{"formula": "trigonal ScGe₂BiSe₅", "sg": "P3m1, no. 156", "case": "Li_Ge center (site 2 of 2), 1 out of 8", "xc": "LAK", "density of states within about 0.4 eV of the Fermi level [states/eV per atom]": 0.116}
{"formula": "hexagonal V₄AuC₂S", "sg": "P6̄m2, no. 187", "xc": "HISS", "density of states within about 0.4 eV of the Fermi level [states/eV per atom]": 0.446}
{"formula": "orthorhombic Nb-Ru-Ni-Al compound NbRu₃Ni₂Al₄", "sg": "Amm2, no. 38", "xc": "HSEsol", "density of states within about 0.4 eV of the Fermi level [states/eV per atom]": 0.341}
{"formula": "NiAs-type AlP", "sg": "P63/mmc", "case": "neutral P vacancy, 48-atom cell", "xc": "HSEsol", "density of states within about 0.4 eV of the Fermi level [states/eV per atom]": 0.102}
{"formula": "Ca4Ru4BC3", "sg": "I4mm", "xc": "SCAN", "density of states within about 0.4 eV of the Fermi level [states/eV per atom]": 0.497}
{"formula": "trigonal ordered ZrTaSe₃.₅S₀.₅", "sg": "P3m1, no. 156", "case": "distant pair", "xc": "vdW-DF3-opt1", "density of states within about 0.4 eV of the Fermi level [states/eV per atom]": 0.384}
{"formula": "cubic gold germanide Au₁₂Ge", "sg": "Im3̄, no. 204", "case": "Cu_Au center, with 8.33% copper", "xc": "HSE06 hybrid DFT", "density of states within about 0.4 eV of the Fermi level [states/eV per atom]": 0.274}
{"formula": "Mn3Ga4", "sg": "R-3m", "case": "neutral Mn vacancy (14-fold site), 28-atom cell", "xc": "GGA-PBEsol", "density of states within about 0.4 eV of the Fermi level [states/eV per atom]": 0.625, "spin polarisation near the Fermi level [%]": -48.47, "net spin moment of the cell [μB]": 27.12, "largest spin moment on one atom [μB]": 2.688}